DFT results

With PBEsol, we obtain for ScY2AlO6 (scandium yttrium aluminum oxide) in R3 a hole mass (harmonic mean over directions) of 1.706 m_e.
With LDA, we obtain for Sn5MgO6 (tin magnesium oxide) in P4mm a hole mass (harmonic mean over directions) of 1.308 m_e.
With PBE, we obtain for β-lithium alanate (+1% uniaxial strain along [001]) (remark: doubtful) a hole mass (harmonic mean over directions) of 6.593 m_e.
With PBE, we obtain for pyrochlore bismuth tin oxide (+2% uniaxial strain along [001]) a hole mass (harmonic mean over directions) of 3.436 m_e, an energy relative to the unstrained cell of 3.265 meV/atom and a uniaxial stress, positive in tension of 3.865 GPa.
With optB88-vdW, we obtain for titanium(IV) oxide(B) in C2/m (-1.2% biaxial strain in the (010) plane) a hole mass (harmonic mean over directions) of 3.402 m_e, an energy relative to the unstrained cell of 3.531 meV/atom and a mean in-plane stress, positive in tension of -4.000 GPa. Measurements on unstrained TiO2 (anatase, I41/amd) find a hole mass of 0.8 m_e.
With GFN1-xTB (tight binding), we obtain for TiSi6C7 in R3m (+0.75% uniaxial strain along [0001]) a hole mass (harmonic mean over directions) of 1.256 m_e, an energy relative to the unstrained cell of 0.671 meV/atom and a uniaxial stress, positive in tension of 2.532 GPa.
Calculations on a 2D slab of GeBi2Te4 (+1.6% uniaxial strain in its plane, at right angles to a shortest lattice vector) with PW91 yield a hole mass (harmonic mean over directions) of 0.665 m_e.
Calculations on silver orthothiophosphate (Ag3PS4) in Pmn2_1 (+3.6% biaxial strain in the (001) plane) with PBEsol yield a hole mass (harmonic mean over directions) of 1.140 m_e, an energy relative to the unstrained cell of 12.59 meV/atom and a mean in-plane stress, positive in tension of 2.986 GPa.